When Mg2AlNbO6 (Pna21) is calculated with G0W0 from r2SCAN, before the exciton, the computed band gap by G0W0, before the exciton is 6.48 eV.